Computed values

An In atom (neighbours O at 2.07, 2.07, 2.16, 2.19 and 2.37 Å; nearest metal In at 3.31 Å; 2.62 Å from the defect) at an O vacancy (charge +1; the missing O was bonded to 4 In; nearest metals In at 2.1 Å, In at 2.2 Å, In at 2.6 Å, In at 2.6 Å and In at 3.7 Å) in amorphous In-Ga-Zn oxide (In:Ga:Zn = 3:1:1) was studied in r²SCAN (remark: a learned potential made the glass; it may ionize in a larger cell; this form is never the stable one in HSE06), where its net s spin on the atom (in its PAW sphere) equals 0.005 electrons, its net p spin on the atom (in its PAW sphere) equals 0.001 electrons and its net d spin on the atom (in its PAW sphere) equals 0.001 electrons. Within HSE06 on r2SCAN geometries, an O atom (neighbours Zn at 2.05 Å (which has 4 O), Zn at 2.07 Å (4 O), In at 2.15 Å (4 O), In at 2.17 Å (5 O); 2.92 Å from the defect) at an O vacancy (charge +1; the missing O was bonded to 3 In and 1 Ga; nearest metals In at 2.4 Å, In at 2.4 Å, In at 2.6 Å, Ga at 2.9 Å and Zn at 3.1 Å) in amorphous InGaZnO_x (In/Ga/Zn molar ratio 1/2/1) (remark: a learned potential made the glass; it may ionize in a larger cell; this form is never the stable one in HSE06) is found to have a net s spin on the atom (in its PAW sphere) of 0.012 electrons and a net p spin on the atom (in its PAW sphere) of 0.071 electrons. Within r²SCAN, an O atom (neighbours Ga at 1.85 Å (which has 4 O), Zn at 1.86 Å (2 O), Ga at 1.87 Å (4 O); 3.16 Å from the defect) at an O vacancy (charge +1; the missing O was bonded to 2 Ga and 2 Zn; nearest metals Zn at 1.8 Å, Ga at 2.1 Å, Ga at 2.4 Å, Zn at 2.6 Å and Ga at 3.1 Å) in amorphous InGaZnO4 of low density (5.53 g/cm³) (remark: a learned potential made the glass; this form is never the stable one in HSE06) is found to have a net s spin on the atom (in its PAW sphere) of 0.008 electrons and a net p spin on the atom (in its PAW sphere) of 0.097 electrons. Within HSE06 on r2SCAN geometries, a Ga atom (neighbours O at 1.83, 1.84 and 1.91 Å; nearest metal Zn at 3.12 Å; 1.85 Å from the defect) with the most spin in its sphere at an O vacancy (charge +1; the missing O was bonded to 2 Ga and 1 Zn; nearest metals Ga at 1.8 Å, Zn at 2.0 Å, In at 2.5 Å, Ga at 3.0 Å and Zn at 3.2 Å) in amorphous InGaZnO_x (In/Ga/Zn molar ratio 2/3/1) (remark: a learned potential made the glass; it may ionize in a larger cell; this form is never the stable one in HSE06) is found to have a net s spin on the atom (in its PAW sphere) of 0.112 electrons, a net p spin on the atom (in its PAW sphere) of 0.096 electrons and a net d spin on the atom (in its PAW sphere) of 0.009 electrons. Within r²SCAN, an In atom (neighbours O at 2.07, 2.10 and 2.14 Å; nearest metal Zn at 2.90 Å; 1.77 Å from the defect) with the most spin in its sphere at an O vacancy (charge +1; the missing O was bonded to 2 In and 2 Zn; nearest metals In at 1.8 Å, Zn at 2.3 Å, Zn at 2.6 Å, In at 2.6 Å and Zn at 3.3 Å) in amorphous indium-zinc oxide (2:1 In:Zn) (remark: a learned potential made the glass; it may ionize in a larger cell; this form is never the stable one in HSE06) is found to have a net s spin on the atom (in its PAW sphere) of 0.130 electrons, a net p spin on the atom (in its PAW sphere) of 0.078 electrons and a net d spin on the atom (in its PAW sphere) of 0.004 electrons. Within HSE06 on r2SCAN geometries, a Zn atom (neighbours O at 1.94, 1.95, 1.98 and 1.99 Å; nearest metal Ga at 3.03 Å; 4.55 Å from the defect) at an O vacancy (charge +1; the missing O was bonded to 1 Ga and 2 Zn; nearest metals Ga at 1.8 Å, Zn at 2.0 Å, Zn at 2.7 Å, Zn at 2.8 Å and Zn at 2.8 Å) in amorphous gallium-zinc oxide (1:5 Ga:Zn) (remark: a learned potential made the glass; this form is never the stable one in HSE06) is found to have a net s spin on the atom (in its PAW sphere) of 0.002 electrons, a net p spin on the atom (in its PAW sphere) of 0.002 electrons and a net d spin on the atom (in its PAW sphere) of 0.001 electrons. Within r²SCAN, an In atom (neighbours O at 2.06, 2.16, 2.20, 2.22 and 2.34 Å; nearest metal Ga at 2.97 Å; 2.31 Å from the defect) at an O vacancy (charge +1; the missing O was bonded to 2 In and 2 Zn; nearest metals In at 1.9 Å, Zn at 2.2 Å, In at 2.3 Å, Zn at 2.6 Å and In at 3.4 Å) in amorphous InGaZnO_x (In/Ga/Zn molar ratio 4/2/3) (remark: a learned potential made the glass; this form is never the stable one in HSE06) is found to have a net s spin on the atom (in its PAW sphere) of 0.038 electrons, a net p spin on the atom (in its PAW sphere) of 0.037 electrons and a net d spin on the atom (in its PAW sphere) of 0.009 electrons. Within LAK on r2SCAN geometries, an In atom (neighbours O at 2.04, 2.10, 2.11 and 2.18 Å; nearest metal Zn at 2.92 Å; 2.57 Å from the defect) at an O vacancy (charge +1; the missing O was bonded to 3 In and 1 Zn; nearest metals In at 2.1 Å, Zn at 2.2 Å, In at 2.2 Å, In at 2.6 Å and Ga at 3.3 Å) in amorphous InGaZnO_x (In/Ga/Zn molar ratio 2/1/1) (remark: a learned potential made the glass; it may ionize in a larger cell; this form is never the stable one in HSE06) is found to have a net s spin on the atom (in its PAW sphere) of 0.007 electrons, a net p spin on the atom (in its PAW sphere) of 0.000 electrons and a net d spin on the atom (in its PAW sphere) of 0.000 electrons. Within HSE06 on r2SCAN geometries, an O atom (neighbours Ga at 1.88 Å (which has 3 O), Ga at 1.88 Å (5 O), Zn at 2.32 Å (5 O), In at 2.51 Å (5 O); 3.17 Å from the defect) at an O vacancy (charge +1; the missing O was bonded to 1 In and 2 Ga; nearest metals Ga at 1.6 Å, Ga at 2.0 Å, In at 2.5 Å, Zn at 3.4 Å and Zn at 3.5 Å) in amorphous In-Ga-Zn oxide (In:Ga:Zn = 2:1:2) (remark: a learned potential made the glass; the structure isn't a minimum in HSE06; it may ionize in a larger cell; this form is never the stable one in HSE06) is found to have a net s spin on the atom (in its PAW sphere) of 0.004 electrons and a net p spin on the atom (in its PAW sphere) of 0.051 electrons. An O atom (neighbours Ga at 1.83 Å (which has 4 O), Ga at 1.89 Å (3 O), Ga at 1.91 Å (5 O); 2.71 Å from the defect) at an O vacancy holding one H (charge 0; as H on metal; the missing O was bonded to 3 Ga; nearest metals Ga at 1.7 Å, Ga at 2.0 Å, Ga at 2.1 Å, Ga at 3.4 Å and Ga at 3.6 Å) in amorphous In-Ga-Zn oxide (In:Ga:Zn = 1:3:2) was studied in LAK on r2SCAN geometries (remark: a learned potential made the glass; this form is never the stable one in HSE06), where its net s spin on the atom (in its PAW sphere) equals 0.005 electrons and its net p spin on the atom (in its PAW sphere) equals 0.037 electrons. An O atom (neighbours Zn at 1.87 Å (which has 5 O), Zn at 1.89 Å (4 O), Zn at 1.93 Å (4 O); 2.31 Å from the defect) at interstitial H (charge 0; as H on metal; nearest metals Zn at 1.8 Å, Zn at 1.9 Å, Zn at 2.8 Å, Zn at 3.1 Å and Ga at 3.3 Å) in amorphous gallium-zinc oxide (2:1 Ga:Zn) was studied in LAK on r2SCAN geometries (remark: a learned potential made the glass; this form is never the stable one in HSE06), where its net s spin on the atom (in its PAW sphere) equals 0.008 electrons and its net p spin on the atom (in its PAW sphere) equals 0.198 electrons. Within LAK on r2SCAN geometries, a Zn atom (neighbours O at 1.89, 1.99 and 2.00 Å; nearest metal Zn at 2.85 Å; 2.96 Å from the defect) at an O vacancy (charge +1; the missing O was bonded to 2 Ga and 1 Zn; nearest metals Ga at 1.7 Å, Ga at 2.9 Å, Zn at 3.0 Å, Ga at 3.0 Å and Ga at 3.7 Å) in amorphous gallium-zinc oxide (1:1 Ga:Zn) (remark: a learned potential made the glass; this form is never the stable one in HSE06) is found to have a net s spin on the atom (in its PAW sphere) of 0.001 electrons, a net p spin on the atom (in its PAW sphere) of 0.000 electrons and a net d spin on the atom (in its PAW sphere) of 0.001 electrons. Within r²SCAN, an H atom (neighbours Zn at 1.74 Å (which has 3 O), Zn at 1.85 Å (4 O), In at 2.04 Å (4 O); nearest O at 2.58 and 2.65 Å) at an O vacancy holding one H (charge 0; as H on metal; the missing O was bonded to 1 In and 2 Zn; nearest metals Zn at 1.8 Å, Zn at 2.0 Å, In at 2.1 Å, In at 3.2 Å and Zn at 3.3 Å) in amorphous indium-zinc oxide (1:2 In:Zn) (remark: a learned potential made the glass; it may ionize in a larger cell; this form is never the stable one in HSE06) is found to have a net s spin on the atom (in its PAW sphere) of 0.004 electrons. Within r²SCAN, a Zn atom (neighbours O at 1.96, 2.01, 2.16 and 2.20 Å; H at 1.73 Å; nearest metal Ga at 3.09 Å; 1.73 Å from the defect) at an O vacancy holding one H (charge 0; as H on metal; the missing O was bonded to 1 Ga and 2 Zn; nearest metals Ga at 1.7 Å, Zn at 1.8 Å, Zn at 2.2 Å, Zn at 2.6 Å and Ga at 3.2 Å) in amorphous In-Ga-Zn oxide (In:Ga:Zn = 1:3:6) (remark: a learned potential made the glass; this form is never the stable one in HSE06) is found to have a net s spin on the atom (in its PAW sphere) of 0.009 electrons, a net p spin on the atom (in its PAW sphere) of 0.018 electrons and a net d spin on the atom (in its PAW sphere) of 0.012 electrons. An O atom (neighbours In at 2.04 Å (which has 5 O), In at 2.14 Å (6 O), In at 2.17 Å (5 O); 5.48 Å from the defect) at an O vacancy holding one H (charge 0; as H on metal; the missing O was bonded to 2 In and 2 Ga; nearest metals Ga at 2.0 Å, In at 2.3 Å, Ga at 2.4 Å, In at 2.4 Å and Ga at 3.4 Å) in amorphous indium-gallium oxide (3:1 In:Ga) was studied in LAK on r2SCAN geometries (remark: a learned potential made the glass; it may ionize in a larger cell; this form is never the stable one in HSE06), where its net s spin on the atom (in its PAW sphere) equals 0.007 electrons and its net p spin on the atom (in its PAW sphere) equals 0.049 electrons. Within r²SCAN, a Ga atom (neighbours O at 1.81, 1.82 and 1.84 Å; nearest metal In at 3.20 Å; 1.93 Å from the defect) with the most spin in its sphere at an O vacancy (charge +1; the missing O was bonded to 2 In and 1 Ga; nearest metals Ga at 1.9 Å, In at 2.0 Å, In at 2.7 Å, In at 3.3 Å and In at 3.5 Å) in amorphous In-Ga oxide (In:Ga = 2:1) (remark: a learned potential made the glass; it may ionize in a larger cell; this form is never the stable one in HSE06) is found to have a net s spin on the atom (in its PAW sphere) of 0.061 electrons, a net p spin on the atom (in its PAW sphere) of 0.081 electrons and a net d spin on the atom (in its PAW sphere) of 0.009 electrons. Within HSE06 on r2SCAN geometries, a Zn atom (neighbours O at 1.92, 1.97 and 2.00 Å; nearest metal Zn at 2.49 Å; 2.06 Å from the defect) with the most spin in its sphere at an O vacancy (charge +1; the missing O was bonded to 1 In and 3 Zn; nearest metals Zn at 1.6 Å, In at 2.1 Å, Zn at 2.1 Å, Zn at 2.5 Å and Zn at 3.1 Å) in amorphous indium-zinc oxide (1:3 In:Zn) (remark: a learned potential made the glass; it may ionize in a larger cell; this form is never the stable one in HSE06) is found to have a net s spin on the atom (in its PAW sphere) of 0.054 electrons, a net p spin on the atom (in its PAW sphere) of 0.050 electrons and a net d spin on the atom (in its PAW sphere) of 0.007 electrons. Within HSE06 on r2SCAN geometries, an O atom (neighbours Ga at 1.81 Å (which has 3 O), In at 2.11 Å (6 O), In at 2.15 Å (6 O); 3.21 Å from the defect) at an O vacancy (charge +1; the missing O was bonded to 2 In and 1 Ga; nearest metals Ga at 2.0 Å, In at 2.3 Å, In at 2.7 Å, Zn at 3.6 Å and Ga at 3.8 Å) in amorphous In-Ga-Zn oxide (In:Ga:Zn = 10:1:1) (remark: a learned potential made the glass; this form is never the stable one in HSE06) is found to have a net s spin on the atom (in its PAW sphere) of 0.007 electrons and a net p spin on the atom (in its PAW sphere) of 0.059 electrons. Within r²SCAN, a Ga atom (neighbours O at 1.90, 1.93, 1.94, 1.94, 2.05 and 2.16 Å; nearest metal Ga at 2.99 Å; 4.32 Å from the defect) at an O vacancy (charge +1; the missing O was bonded to 3 Ga; nearest metals Ga at 1.9 Å, Ga at 2.3 Å, Ga at 2.9 Å, Ga at 3.2 Å and Ga at 3.5 Å) in glassy Ga₂O₃ (remark: a learned potential made the glass; this form is never the stable one in HSE06) is found to have a net s spin on the atom (in its PAW sphere) of 0.001 electrons, a net p spin on the atom (in its PAW sphere) of 0.000 electrons and a net d spin on the atom (in its PAW sphere) of 0.001 electrons. A Ga atom (neighbours O at 1.84, 1.86 and 1.86 Å; nearest metal Zn at 3.02 Å; 1.82 Å from the defect) with the most spin in its sphere at an O vacancy (charge +1; the missing O was bonded to 1 In, 1 Ga and 2 Zn; nearest metals Ga at 1.8 Å, Zn at 2.2 Å, Zn at 2.3 Å, In at 2.5 Å and Zn at 3.5 Å) in amorphous InGaZnO_x (In/Ga/Zn molar ratio 2/1/3) was studied in LAK on r2SCAN geometries (remark: a learned potential made the glass; this form is never the stable one in HSE06), where its net s spin on the atom (in its PAW sphere) equals 0.077 electrons, its net p spin on the atom (in its PAW sphere) equals 0.094 electrons and its net d spin on the atom (in its PAW sphere) equals 0.005 electrons. Within HSE06 on r2SCAN geometries, a Zn atom (neighbours O at 1.96, 1.99, 2.08 and 2.17 Å; H at 1.68 Å; nearest metal In at 2.96 Å; 1.68 Å from the defect) at interstitial H (charge 0; as H on metal; nearest metals Zn at 1.7 Å, Zn at 2.0 Å, Zn at 2.5 Å, In at 2.6 Å and Zn at 3.0 Å) in amorphous In-Ga-Zn oxide (In:Ga:Zn = 5:1:6) (remark: a learned potential made the glass; the structure isn't a minimum in HSE06; this form is never the stable one in HSE06) is found to have a net s spin on the atom (in its PAW sphere) of -0.010 electrons, a net p spin on the atom (in its PAW sphere) of 0.000 electrons and a net d spin on the atom (in its PAW sphere) of 0.071 electrons. An O atom (neighbours Ga at 1.89 Å (which has 4 O), In at 2.19 Å (4 O), In at 2.20 Å (6 O), In at 2.57 Å (5 O); 3.39 Å from the defect) at an O vacancy (charge +1; the missing O was bonded to 1 In, 1 Ga and 2 Zn; nearest metals Ga at 1.8 Å, In at 2.0 Å, Zn at 2.6 Å, Zn at 2.8 Å and Zn at 2.9 Å) in amorphous In-Ga-Zn oxide (In:Ga:Zn = 3:1:2) was studied in r²SCAN (remark: a learned potential made the glass; the structure isn't a minimum in HSE06; this form is never the stable one in HSE06), where its net s spin on the atom (in its PAW sphere) equals 0.005 electrons and its net p spin on the atom (in its PAW sphere) equals 0.061 electrons. Within LAK on r2SCAN geometries, a Zn atom (neighbours O at 1.89, 1.94, 1.95 and 1.96 Å; nearest metal Ga at 3.06 Å; 3.94 Å from the defect) at an O vacancy holding one H (charge 0; as H on metal; the missing O was bonded to 3 Ga; nearest metals Ga at 1.7 Å, Ga at 1.9 Å, Ga at 2.1 Å, Zn at 2.6 Å and Zn at 3.4 Å) in amorphous gallium-zinc oxide (1:2 Ga:Zn) (remark: a learned potential made the glass; it may ionize in a larger cell; this form is never the stable one in HSE06) is found to have a net s spin on the atom (in its PAW sphere) of 0.002 electrons, a net p spin on the atom (in its PAW sphere) of 0.002 electrons and a net d spin on the atom (in its PAW sphere) of 0.002 electrons. Within r²SCAN, an O atom (neighbours Ga at 1.87 Å (which has 4 O), Ga at 1.92 Å (4 O), Zn at 2.01 Å (4 O); 2.68 Å from the defect) at an O vacancy (charge +1; the missing O was bonded to 1 In, 1 Ga and 2 Zn; nearest metals Ga at 1.8 Å, Zn at 2.2 Å, In at 2.5 Å, Zn at 2.6 Å and Zn at 3.2 Å) in amorphous InGaZnO_x (In/Ga/Zn molar ratio 1/1/4) (remark: a learned potential made the glass; this form is never the stable one in HSE06) is found to have a net s spin on the atom (in its PAW sphere) of 0.013 electrons and a net p spin on the atom (in its PAW sphere) of 0.062 electrons.